First-principles data

Formula; Space group; System; Theory; Remark; Result
Au3Pb2Sb3O8; R32; -; TPSS; -; average DOS within approximately ±0.4 eV of the Fermi level 0.372 states/eV per atom
Ti3HfSi8; C222; -; DFT (PBEsol); -; average DOS within approximately ±0.4 eV of the Fermi level 0.337 states/eV per atom
Al3Ga3Pd4La2; P6/mmm; -1% biaxial strain in the (10-10) plane; DFT (PBE); -; "average DOS within approximately ±0.4 eV of the Fermi level 0.445 states/eV per atom; ΔE vs. the undeformed cell 2.384 meV atom⁻¹; mean in-plane normal stress in the tension-positive convention -2.037 GPa"
Ni; Fm-3m; spins alternating (111) planes; DFT (PBE); doubtful: the average over energy may be far from the value at the Fermi level itself, and can even change the other way; average DOS within approximately ±0.4 eV of the Fermi level 2.113 states/eV per atom